Q: What does r²SCAN give for a neutral Ar interstitial in Hf6PdGa2 [P-62m] (27-atom cell)?
A: The largest shift of a host atom is 0.515 Å.

Task: estimate the WC result for a substitutional chlorine impurity at the selenium site in a sheet of gallium(II) selenide (1 of 18 replaced) (remark: doubtful).
Answer: work function 3.62 eV

Task: estimate the HSE06 result for a (100) surface slab of TaNb2W2Mo (thickness ≈ 10 Å, indices referred to the ordered cell, Ti substituted for the outermost Mo).
Answer: work function 3.81 eV

Q: What does PBEsol give for Cd2ZnNAs [P2_1/m, #11]?
A: The formation energy is 0.23 eV per atom.